PBEsol+DMFT predicts that a neutral gold-on-scandium antisite (Au_Sc) in Au4ScV (P4/mmm) (periodic cell with 24 atoms) has a largest lasting moment of a d shell in the paramagnet of 2.615 μB and a largest instantaneous moment of a d shell of 2.995 μB.
DFT (PBEsol) predicts that Ag2STe (Cmc21) has a bulk modulus of 57 GPa.
r2SCAN meta-GGA predicts that platinum incorporated on the nickel sublattice (PtNi) (site 3 of 3) in MoNi5 (Cmmm) (on 1 of 30 sublattice sites) has a density of states within about 0.4 eV of the Fermi level of 1.020 states/eV per atom.
DFT (PBEsol) predicts that C6NbRu4Ta3 (P1) has a volume of 11.6 Å³ per atom.
DFT (PBEsol) gives SeSi2TeZr2 (P4mm) an elastic constant C44 of 70.98 GPa, a Poisson's ratio (Hill average) of 0.202, a longitudinal speed of sound in a polycrystal of 5.365 km/s, a transverse speed of sound in a polycrystal of 3.279 km/s and an elastic Debye temperature of 400.2 K.
r2SCAN meta-GGA predicts that the (001) surface of MnNi2 (I41/amd) (10.8 Å film) has a density of states within about 0.2 eV of the Fermi level of 0.666 states/eV per atom and a largest spin moment on one atom of 4.033 μB.
r2SCAN meta-GGA predicts that a neutral terbium vacancy (VTb) in Fe2Si2Tb (I4/mmm) (25-site supercell, all Δμ = 0 relative to the elemental phases) (remark: not the ground state; doubtful: it includes the strain energy of another functional's geometry) has a formation energy of 4.08 eV.
HISS gives silicon incorporated on the germanium sublattice (SiGe) in Cu2GeTi (P4/mmm) (12.5% Si-doped) a density of states within about 0.4 eV of the Fermi level of 0.250 states/eV per atom.